Computed values

Within DD-r²SCAN, the vacancy-Si pair (V$_{\mathrm{O}}$–Si$_{\mathrm{Hf}}$) in monoclinic hafnia (space group P2$_{1}$/c, No. 14) (lowest-energy structure taken separately for each charge) (remark: not checked against measurements) is found to have a relaxation volume in charge state +2 with the Fermi level at the valence band maximum of -2.6 Å3, a relaxation volume ΔV$_{rel}$ of the +2 charge state, Fermi energy at the conduction band edge of -0.1 Å3, a change in formation energy per unit tensile biaxial strain in the (001) plane for charge state +2 with the Fermi level at the valence band maximum of 193 meV/% and a ∂E$_{form}$/∂ε for [100] uniaxial loading with free lateral relaxation, tensile strain positive, charge +2, Fermi energy at the VBM of 84 meV/%.

the self-trapped-hole peroxide state (q = +2) in amorphous InGaZnO$_{4}$ quenched at 3 K/ps (on atoms up to a few Å from a valence-band-edge O atom initially bound to Zn at 1.86 Å and to In at 2.03 and 2.10 Å) was studied in r2SCAN (remark: a learned potential made the glass; not checked against measurements, and a related check on crystals missed; a single hole may be bound too weakly; one site in one model; the holes would rather be in the valence band), where its correlation energy U including structural relaxation equals -0.54 eV.

Interstitial N (N$_{\mathrm{i}}$) in monoclinic ordered Hf$_{0.5}$Zr$_{0.5}$O$_{2}$ (space group Pc, No. 7) (polar orthorhombic phase, Hf and Zr in alternate (001) planes, charge -2, spin 1/2, about C1 symmetry, nucleus: Hf with 7 O at 2.06 to 2.35 Å and 1 N at 2.46 Å, 2.46 Å from the atom with the most spin) was studied in PBEsol on HSE06 geometries (remark: this charge is never the stable one), where its N↑ − N↓ in the atom's Voronoi cell equals 0.036 electrons.

A substitutional Zr impurity at the Si site (Zr$_{\mathrm{Si}}$) in orthorhombic nickel monosilicide (space group Pnma, No. 62) was studied in RPBE (remark: not checked against measurements), where its relative formation energy of Zr (most stable site = 0) under extreme Ni-rich conditions, at which a native defect forms at no energy cost equals 0.00 eV, its relative formation energy of Zr (most stable site = 0) under extreme Si-rich conditions, at which a native defect forms at no energy cost equals 1.35 eV and its formation energy relative to the most stable Zr site, at the midpoint of the chemical potential range equals 0.00 eV.

The reaction Mo(CO)6 → Mo(CO)5* + CO at a full inhibitor layer of hexanethiol (bound by HexSH + OH* → C6H13S* + H2O; 4.5 per nm²) on amorphous Al$_{2}$O$_{3}$ surface bearing 7.2 OH groups per nm² (1.11 nm² periodic slab, gas held at 10 Pa) was studied in transition-state theory on rev-vdW-DF2//r²SCAN+rVV10 (remark: not checked against measurements; from a constrained structure, not a true saddle; one patch of a glass that a learned potential made; the slab has a lower form; with estimated vibrations), where its log10 of the rate constant from the adsorbed state in s⁻¹ at 250 °C equals -38.2.

cadmium-doped wurtzite ZnO (25% of cation sites) (film orientation (0001), -2% biaxial strain, Zn$_{36}$Cd$_{12}$O$_{48}$ simulation cell, one quasi-random structure) was studied in LDA (remark: not checked against measurements; the gap is narrow, which makes responses unsure), where its electromechanical coupling factor kt² equals 5.5 %.

gaseous SnMe(OMe)3 (name: trimethoxo(methyl)tin) was studied in binary-encounter-Bethe (BEB) theory on Hartree-Fock orbitals with an ωB97M-V threshold (remark: not checked against measurements), where its electron-impact ionisation rate coefficient for Maxwellian electrons at kT = 2 eV equals 3.8e-16 m³/s, its electron-impact ionisation rate coefficient for Maxwellian electrons at kT = 3 eV equals 3.1e-15 m³/s, its electron-impact ionisation rate coefficient for Maxwellian electrons at kT = 5 eV equals 2.2e-14 m³/s and its electron-impact ionisation rate coefficient for Maxwellian electrons at kT = 10 eV equals 1.2e-13 m³/s.

the reaction SiIOC(CH3)(CHC(CH3)(O))* → acac* + SiI* on Si-terminated NiSi2(111) (acac: acetylacetonate) was studied in harmonic transition-state theory on rev-vdW-DF2 (remark: this method missed its lab check on barriers), where its log10 of the forward rate coefficient in s⁻¹ at 200 °C equals 1.2, its log10 of the forward rate coefficient in s⁻¹ at 300 °C equals 3.5, its log10 of the forward rate coefficient in s⁻¹ at 400 °C equals 5.1 and its log10 of the site-normalized backward rate constant in s⁻¹ at unit coverages, 300 °C equals 6.6.

A Mo atom (in Cl2HMoO2; bonded to 2 O, H and 2 Cl, and to Si of the surface) of reacted MoO2Cl2 (split into Cl2MoO (on H and Si) and O (on Si)) on H–Si(111) (one Si–H bond per top-layer atom) (surface coverage 0.87 nm⁻²) was studied in r²SCAN+rVV10 (remark: other products may be lower), where its minimum Mo–O bond length equals 1.65 Å, its distance from Mo to its farthest bonded O neighbor equals 2.23 Å, its d_Mo-H equals 1.80 Å, its minimum Mo–Cl bond length equals 2.34 Å, its distance from Mo to its farthest bonded Cl neighbor equals 2.36 Å and its adsorbate–substrate bond distance d(Mo–Si) equals 2.61 Å.

Within r2SCAN, the Sc-rich antiphase boundary on (1 0 1) with displacement vector 1/2[1 -1 0] in L12 Al3Sc is found to have a largest interstitial void radius (void center to nearest nucleus) of 2.06 Å.

Within rev-vdW-DF2//r²SCAN+rVV10, the reaction Ru(chd)(CO)3 → Ru(chd)(CO)2* + CO* (Ru(chd)(CO)3 = tricarbonyl(1,3-cyclohexadiene)ruthenium) at a full inhibitor layer of pyridine (bound by pyridine → pyridine*; 2.5 per nm²) on pristine Ru(0001) (lateral cell area: 1.57 nm²) (remark: not checked against measurements; the inhibitors move aside, over an unknown barrier; the top may be a constrained point on the way into the layer) is found to have an apparent barrier (transition state vs. separated reactants) of 0.81 eV and a change in transition-state energy on inhibition, inhibited minus uninhibited, most favourable site on each surface of 4.24 eV.

tetragonal P42/nmc ZrO$_{2}$ with In and Nb substituting 12.5% and 12.5% of the cations, respectively (fully relaxed Zr$_{24}$In$_{4}$Nb$_{4}$O$_{64}$ supercell, one special quasi-random structure) was studied in r²SCAN+rVV10, where its Z*(In), mean equals 3.67 e, its Z*(Zr), mean equals 5.46 e, its Z*(Nb), mean equals 6.10 e and its Z*(O), mean equals -2.66 e.